Computed values

At the PBE+D3(BJ) level, an ultrathin sheet of HfTi3N4Cl4 [No. 35] (2L) shows a cleavage energy of 0.3 J/m^2.
At the PBE+D3(BJ) level, an ultrathin sheet of Bi2Te3-type diindium tritelluride (2L) shows a cleavage energy of 0.5 J/m^2.
At the r²SCAN+D3(BJ) level, a sheet of WMoS2Te2 [Cm] (1 layer) shows a cleavage energy of 0.4 J/m^2.
According to LDA, an ultrathin sheet of tantalum(IV) sulfide [No. 166] (4L) has a cleavage energy of 0.3 J/m^2.
According to LDA, a sheet of beta-GaS [P63/mmc] (2 layers) has a cleavage energy of 0.2 J/m^2.
According to PBE+D3(BJ), an ultrathin sheet of arsenic selenide [No. 12] (2L) has a cleavage energy of 0.5 J/m^2.
According to MACE-MPA-0+D3(BJ) (machine-learned potential), a sheet of Hf2TiS6 [C2/m] (2 layers) has a cleavage energy of 0.4 J/m^2.
According to SevenNet-l3i5+D3(BJ) (machine-learned potential), an ultrathin sheet of monoclinic indium monoselenide [No. 12] (2L) has a cleavage energy of 0.5 J/m^2.
According to rVV10, an ultrathin sheet of Ge2Al2Se5 [No. 164] (2L) has a cleavage energy of 0.3 J/m^2.
According to PBE+D3(BJ), an ultrathin sheet of platinum(IV) sulfide [No. 164] (2L) has a cleavage energy of 0.6 J/m^2.
According to rev-vdW-DF2, a sheet of BN [Fmm2] (3 layers) has a cleavage energy of 0.4 J/m^2.
According to PBE+D3(BJ), a sheet of Ta2PdS6 [C2/m] (1 layer) has a cleavage energy of 0.5 J/m^2.